{"formula": "SnSi₅C₆", "sg": "Cm", "xc": "SevenNet-l3i5 (machine-learned potential)", "polycrystalline shear modulus in the Voigt-Reuss-Hill approximation [GPa]": 122.2, "Young's modulus (Voigt–Reuss–Hill average) [GPa]": 303.0, "VRH Poisson's ratio": 0.239, "Vickers hardness predicted by an empirical model [GPa]": 18.46, "vL (polycrystal) [km s⁻¹]": 9.392, "aggregate shear-wave velocity VS [km s⁻¹]": 5.497}
{"formula": "orthorhombic potassium niobate", "xc": "GGA-PBE", "polycrystalline shear modulus in the Voigt-Reuss-Hill approximation [GPa]": 44.73, "Young's modulus (Voigt–Reuss–Hill average) [GPa]": 116.9, "VRH Poisson's ratio": 0.307, "vL (polycrystal) [km s⁻¹]": 6.006, "aggregate shear-wave velocity VS [km s⁻¹]": 3.170}
{"formula": "MgH₂TeO₅", "sg": "C2/c", "xc": "SevenNet-l3i5 (machine-learned potential)", "polycrystalline shear modulus in the Voigt-Reuss-Hill approximation [GPa]": 21.76, "Young's modulus (Voigt–Reuss–Hill average) [GPa]": 54.94, "VRH Poisson's ratio": 0.262, "vL (polycrystal) [km s⁻¹]": 4.406, "aggregate shear-wave velocity VS [km s⁻¹]": 2.502, "ΘD (elastic) [K]": 357.6}
{"formula": "CsLi2Cl3", "sg": "Cmcm", "xc": "PET-MAD-S 1.6 (machine-learned potential)", "polycrystalline shear modulus in the Voigt-Reuss-Hill approximation [GPa]": 7.00, "Young's modulus (Voigt–Reuss–Hill average) [GPa]": 17.63, "VRH Poisson's ratio": 0.260, "vL (polycrystal) [km s⁻¹]": 2.881, "aggregate shear-wave velocity VS [km s⁻¹]": 1.641, "ΘD (elastic) [K]": 181.1}
{"formula": "WMoS₂Te₂", "sg": "P-6m2", "xc": "MACE-MPA-0+D3(BJ) (machine-learned potential)", "polycrystalline shear modulus in the Voigt-Reuss-Hill approximation [GPa]": 30.70, "Young's modulus (Voigt–Reuss–Hill average) [GPa]": 74.58, "elastic stiffness coefficient c11 [GPa]": 145.6, "elastic stiffness coefficient c12 [GPa]": 26.81, "elastic stiffness coefficient c13 [GPa]": 7.74, "elastic stiffness coefficient c33 [GPa]": 59.27}
{"formula": "CdZnSnO₄", "sg": "Pmma", "xc": "MACE-MPA-0 (machine-learned potential)", "polycrystalline shear modulus in the Voigt-Reuss-Hill approximation [GPa]": 45.71, "Young's modulus (Voigt–Reuss–Hill average) [GPa]": 122.6, "VRH Poisson's ratio": 0.341, "vL (polycrystal) [km s⁻¹]": 5.442, "aggregate shear-wave velocity VS [km s⁻¹]": 2.674, "ΘD (elastic) [K]": 376.6}
{"formula": "HfTi₃Si₃Ge", "sg": "Pm", "xc": "PET-OMAD-S (machine-learned potential)", "polycrystalline shear modulus in the Voigt-Reuss-Hill approximation [GPa]": 87.69, "Young's modulus (Voigt–Reuss–Hill average) [GPa]": 217.9}
{"formula": "diamond cubic Si", "sg": "Fd-3m", "xc": "WC", "polycrystalline shear modulus in the Voigt-Reuss-Hill approximation [GPa]": 59.18, "Young's modulus (Voigt–Reuss–Hill average) [GPa]": 145.7, "elastic stiffness coefficient c11 [GPa]": 150.1, "elastic stiffness coefficient c12 [GPa]": 60.21, "elastic stiffness coefficient c44 [GPa]": 71.18, "measured": "shear modulus 66.6 GPa (isotropic aggregate from single-crystal elastic data), Young's modulus 179 GPa (single crystal, 298 K, whisker), C11 165.64 GPa (diamond, single crystal), C12 64 GPa (cubic, single crystal, 298 K), C44 79.6 GPa (cubic, single crystal, 298 K)"}
{"formula": "InGaAlP3", "sg": "P3m1", "case": "on the lattice of InGaAlAs3", "xc": "GGA-PBEsol", "polycrystalline shear modulus in the Voigt-Reuss-Hill approximation [GPa]": 38.44, "Young's modulus (Voigt–Reuss–Hill average) [GPa]": 89.82, "elastic stiffness coefficient c11 [GPa]": 99.81, "elastic stiffness coefficient c12 [GPa]": 19.71, "elastic stiffness coefficient c13 [GPa]": 13.85}
{"formula": "WHf4C5", "sg": "R-3m", "xc": "SevenNet-0 (machine-learned potential)", "polycrystalline shear modulus in the Voigt-Reuss-Hill approximation [GPa]": 122.5, "Young's modulus (Voigt–Reuss–Hill average) [GPa]": 319.2, "elastic stiffness coefficient c11 [GPa]": 433.2, "elastic stiffness coefficient c12 [GPa]": 178.7, "elastic stiffness coefficient c13 [GPa]": 203.4, "elastic stiffness coefficient c33 [GPa]": 389.1}
{"formula": "TiMoCu₂", "sg": "P4mm", "xc": "EAM (force field)", "remark": "doubtful: it relaxed to a cell whose proportions differ from the given one's by over 8%", "polycrystalline shear modulus in the Voigt-Reuss-Hill approximation [GPa]": 57.14, "Young's modulus (Voigt–Reuss–Hill average) [GPa]": 149.0, "elastic stiffness coefficient c11 [GPa]": 185.4, "elastic stiffness coefficient c12 [GPa]": 110.5, "elastic stiffness coefficient c13 [GPa]": 103.1, "elastic stiffness coefficient c33 [GPa]": 146.9}
{"formula": "Ta₂NbCo₉", "sg": "P4/mmm", "xc": "MACE-MPA-0 (machine-learned potential)", "polycrystalline shear modulus in the Voigt-Reuss-Hill approximation [GPa]": 114.7, "Young's modulus (Voigt–Reuss–Hill average) [GPa]": 296.6, "elastic stiffness coefficient c11 [GPa]": 339.4, "elastic stiffness coefficient c12 [GPa]": 186.3, "elastic stiffness coefficient c13 [GPa]": 187.4, "elastic stiffness coefficient c33 [GPa]": 346.7}
{"formula": "VTaO₄", "sg": "Cmmm", "xc": "MACE-MPA-0 (machine-learned potential)", "polycrystalline shear modulus in the Voigt-Reuss-Hill approximation [GPa]": 74.86, "Young's modulus (Voigt–Reuss–Hill average) [GPa]": 197.8, "VRH Poisson's ratio": 0.321, "vL (polycrystal) [km s⁻¹]": 6.326, "aggregate shear-wave velocity VS [km s⁻¹]": 3.249, "ΘD (elastic) [K]": 479.3}
{"formula": "NaYBi6", "sg": "P4/mmm", "xc": "PET-OMAD-S (machine-learned potential)", "polycrystalline shear modulus in the Voigt-Reuss-Hill approximation [GPa]": 13.63, "Young's modulus (Voigt–Reuss–Hill average) [GPa]": 37.56, "elastic stiffness coefficient c11 [GPa]": 61.20, "elastic stiffness coefficient c12 [GPa]": 44.33, "elastic stiffness coefficient c13 [GPa]": 46.45, "elastic stiffness coefficient c33 [GPa]": 62.47}
{"formula": "phosphorus trioxide", "sg": "Fd-3m", "xc": "rev-vdW-DF2", "polycrystalline shear modulus in the Voigt-Reuss-Hill approximation [GPa]": 5.18, "Young's modulus (Voigt–Reuss–Hill average) [GPa]": 12.91, "elastic stiffness coefficient c11 [GPa]": 13.03, "elastic stiffness coefficient c12 [GPa]": 6.21, "elastic stiffness coefficient c44 [GPa]": 6.85}
{"formula": "SnAlS₂F", "sg": "P4/mmm", "xc": "GGA-PBEsol", "polycrystalline shear modulus in the Voigt-Reuss-Hill approximation [GPa]": 60.04, "Young's modulus (Voigt–Reuss–Hill average) [GPa]": 148.7, "elastic stiffness coefficient c11 [GPa]": 172.0, "elastic stiffness coefficient c12 [GPa]": 66.94, "elastic stiffness coefficient c13 [GPa]": 40.81, "elastic stiffness coefficient c33 [GPa]": 212.8}